With HSE06 ΔSCF on r2SCAN+rVV10 geometries, we obtain for a surface O atom (bonded to 3 La, and to Si of the adsorbate; 0.5 Å above the adsorbate-free surface's top heavy atom) beside reacted Si2H6 (split into SiH3 (on O) and SiH3 (on La)) on clean hexagonal La₂O₃(0001) (surface coverage 0.83 nm⁻²) (remark: its lab check passed, but had no case like this; the substrate's O line converged slowly; other products may be lower; a little less sure, as it converged slowly) a core-level O 1s binding-energy shift (relative to the substrate's own line) of 2.36 eV.

With r2SCAN ΔSCF on r2SCAN+rVV10 geometries, we obtain for an O atom (in C5H13O2Si; bonded to C and Si, and to Hf of the surface; one of 2 alike) of the adsorbed product of the step O-H* + Si(nPr)(OMe)3 → O-Si(nPr)(OMe)2* + MeOH on surface-hydroxylated m-HfO₂(1̄11) (2.3 OH_t and 2.3 OH_br per nm²) (surface coverage 0.76 nm⁻²) (remark: not checked against measurements; the product may have lower forms) a core-level O 1s binding-energy shift (relative to O bonded to C and Si in gaseous Si(nPr)(OMe)3) of -0.45 eV.

Calculations on an O atom (bonded to 2 Si at 1.63 Å with an angle of 131°; 2.2 Å from the defect's centre; 0.8 Å into the 4H-SiC from the interface) at a Si vacancy (charge -1; spin moment 1 μB; 2.2 Å into the 4H-SiC from the interface) in a stack of 4H-SiC(112̄0) with an overlayer of SiO₂ with PBEsol ΔSCF on HSE06 geometries (remark: atoms' shifts narrowly missed their lab check; one small model of the interface; the mean of any spin-split line; includes a wider rearrangement of the stack; atoms move off their sites; includes this model's interface dipole) yield a core-level O 1s binding-energy shift (relative to the mean line inside the amorphous SiO2 without the defect) of -1.36 eV.